## WScN3(010) surface (space group P2_1/m), 5.2 Å film
optB88-vdW results
theoretical energy band gap: 1.11 eV

## B1 AmP(001) surface, 16.8 Å film
PBEsol+SOC results
work function: 3.66 eV

## Sc2Bi3SbTe9 (space group P1), neutral Bi vacancy (site 1 of 3), 30-atom cell
r2SCAN+D3(BJ)-ATM results
theoretical maximum bandgap in the neighbourhood of the Fermi energy: 0.553 eV
theoretical energy gap between occupied and unoccupied states: 0.000 eV

## SnInBr3 (space group R-3)
PBEsol results
V/N: 37.0 Å³ per atom